Q: What does DD-PBE0 on HSE06 geometries give for titanium on the hafnium site complexed with interstitial lithium in monoclinic hafnium oxide (space group P21/c, no. 14) (charge -1, spin 1, about C1 symmetry, nucleus: Hf with 7 O at 2.06 to 2.25 Å, 3.53 Å from the atom with the most spin) (remark: hardly checked against measurements for such a metal; the isotropic part lacks core polarization)?
A: The isotropic ¹⁷⁷Hf hyperfine coupling a is 3.94 MHz and the axial ¹⁷⁷Hf hyperfine coupling b (A∥ = a + 2b) is -0.10 MHz.